Simulation summary

formula & space group & functional & permittivity at 633 nm (ε1) & permittivity at 633 nm (ε2) \\
\hline
Mg$_{3}$Pd$_{2}$Au$_{3}$ & Pmmm & r²SCAN & -9.0 & 12 \\
La$_{2}$Pt$_{2}$In & P4/mbm & r²SCAN & -0.23 & 15 \\
Y$_{3}$RhPd$_{2}$ & Cmmm & r²SCAN & -5.1 & 8.6 \\
HfPd$_{12}$In$_{3}$ & P4/mmm & r²SCAN & -2.3 & 36 \\
VWIr$_{6}$ & P$\bar{6}$m2 & r²SCAN & 15 & 41 \\
Sc$_{3}$CuAu$_{2}$Zn$_{3}$ & P$\bar{6}$2m & r²SCAN & -7.4 & 21 \\
CaZrAs & P4/nmm & r²SCAN & 2.6 & 12 \\
Sc$_{4}$GeTe$_{2}$Se & P2/m & r²SCAN & 5.5 & 11 \\
Pd$_{3}$B & Pnma & r²SCAN & -8.0 & 19 \\
Y$_{2}$MoRu$_{3}$ & R$\bar{3}$m & r²SCAN & -0.19 & 32 \\
V$_{7}$Ga & I4/mmm & r²SCAN & -0.10 & 23 \\
Sc$_{3}$IrGa$_{3}$Si$_{2}$ & P$\bar{6}$2m & r²SCAN & 13 & 20 \\
Y$_{6}$Cu$_{2}$Au & Immm & r²SCAN & -6.8 & 17 \\
Pd$_{2}$Sn & P6$_{3}$/mmc & r²SCAN & -6.5 & 12 \\
Hf$_{2}$ZrPd$_{2}$ & P4/mbm & r²SCAN & -7.4 & 21 \\
PdPtAg$_{2}$ & R3m & r²SCAN & -7.8 & 15 \\